DFT results

Ag1 Al1 Mg2 S4 in I-42m, tetragonal / TASK / direction-averaged hole mass m_h (harmonic mean) 2.017 m_0
Ba1 Bi1 O6 Sr1 Ta1 in Cm, monoclinic / DFT-r2SCAN / direction-averaged hole mass m_h (harmonic mean) 0.482 m_0 / Γ-point frequency of the computational cell's topmost phonon branch 768.1 cm^-1
B1 Ga5 N6 in P3m1, trigonal / DFT-r2SCAN / direction-averaged hole mass m_h (harmonic mean) 0.519 m_0
Cs2TlCl5 in I4mm / HLE16 / direction-averaged hole mass m_h (harmonic mean) 3.301 m_0
Li2ReCl6 in R-3 / r2SCAN+D3(BJ) (remark: doubtful) / direction-averaged hole mass m_h (harmonic mean) 2.224 m_0
KNa2AuSe2 in Pnnm / N12 (remark: doubtful) / direction-averaged hole mass m_h (harmonic mean) 1.371 m_0
SrZn2P2 in P-3m1, at 6 GPa / DFT-PBEsol / direction-averaged hole mass m_h (harmonic mean) 0.212 m_0
ordered K0.25Rb0.75ClF in Amm2, orthorhombic / WC (remark: doubtful) / direction-averaged hole mass m_h (harmonic mean) 3.484 m_0